First-principles data

Q: What does r²SCAN+rVV10 give for an Al atom (in AlHO; bonded to O, and to 3 O of the surface) of the adsorbed product of the step (O)2AlCl* + H2O → (O)2Al(OH)* + HCl (earlier: AlCl3 monomer binds at O-H and loses Cl as HCl, then the grafted group loses Cl as HCl to another O-H) on hydroxylated α-Al2O3(0001) termination with 15.3 μ-OH/nm² (0.73 nm⁻² coverage) (remark: the product may have lower forms)?
A: The d(Al–O) is 1.72 angstrom, the shortest Al–O_surf bond distance is 1.73 angstrom, the largest Al(adsorbate)–O(surface) bond distance is 1.86 angstrom and the vertical position with respect to the top non-H surface atom prior to adsorption is 0.7 angstrom.